Hf6RuSb2 (P-62m, no. 189) by r²SCAN => logarithmic mean energy of the phonons that couple 9.4 meV, London penetration depth without defects in r2SCAN 80 nm, coherence length without defects in r2SCAN 96 nm, spread of the superconducting gap over the Fermi surface in r2SCAN 44 %, product of λ and the phonons' mean square energy in r2SCAN 106 meV²
Al7Li (Fm-3m, no. 225) by GGA-PBEsol => logarithmic mean energy of the phonons that couple 25.6 meV, London penetration depth without defects 26 nm, coherence length without defects 1680 nm, product of λ and the phonons' mean square energy 352 meV²